| formula | symmetry | method | remark | highest zone-center phonon [cm⁻¹] |
|---|---|---|---|---|
| ordered RhZn2Ge0.5Si0.5 | P-6m2 | PBEsol | without LO-TO splitting | 366 |
| Mg3Pd4Al2 | P-3m1 | SevenNet-0 (machine-learned potential) | without LO-TO splitting | 272 |
| AgCu3 | Imma | PET-OMat-S (machine-learned potential) | without LO-TO splitting | 221 |
| Ta4Nb2C5 | C2/m | PBEsol | without LO-TO splitting | 705 |
| CoNiSn4 | R-3m | PET-OMat-S (machine-learned potential) | without LO-TO splitting | 181 |
| Sr2HfSnO6 | I4/m | SevenNet-0 (machine-learned potential) | without LO-TO splitting | 751 |
| Sc3AsTe | P2_1/m | PET-OMat-S (machine-learned potential) | without LO-TO splitting | 262 |
| Ir5CoAl4 | P4/mmm | PET-OMat-S (machine-learned potential) | without LO-TO splitting | 424 |
| CuAl4 | R-3m | PET-OMAD-S (machine-learned potential) | without LO-TO splitting | 301 |
| FePdNi | I4mm | PET-OMat-S (machine-learned potential) | without LO-TO splitting | 260 |
| La3W2N6 | I4/mmm | PET-OMAD-S (machine-learned potential) | without LO-TO splitting | 684 |
| Ir4Co | R-3m | PET-OMat-S (machine-learned potential) | without LO-TO splitting | 256 |